DFT results

Ru(0001) slab with an ordered (2×2) overlayer of O adatoms in threefold hcp positions (¼ monolayer), Cl atom (in Cl4Mo; bonded to Mo) of reacted MoCl5 (split into Cl4Mo (on Ru) and Cl (on Ru)), at a coverage of 0.99/nm² | PBEsol ΔSCF on r2SCAN+rVV10 geometries (remark: not checked against measurements; other products may be lower) | Cl 2p3/2 binding energy shift relative to Cl bonded to H in gas-phase HCl (work function of the adsorbate-free surface added) -4.59 eV